[r²SCAN+U] MnVF4 (Cmmm): density = 3.92 g/cm^3
[r²SCAN+rVV10] NaAgBr4 (P-1, triclinic): density = 4.34 g/cm^3, formation energy with respect to competing phases = 55 meV per atom, energy of cohesion = 2.40 eV per atom
[r²SCAN+rVV10] CsCu2Cl3 (Cmcm, orthorhombic): density = 4.15 g/cm^3, formation energy with respect to competing phases = 31 meV per atom, energy of cohesion = 3.37 eV per atom
[DFT (r2SCAN)] Li6NI2Cl (I4/m, tetragonal): density = 3.07 g/cm^3, formation energy with respect to competing phases = 16 meV per atom, energy of cohesion = 2.96 eV per atom